First-principles data

* Ca1 Te4 Y2 (#10): HSE06 calculated energy gap 1.29 eV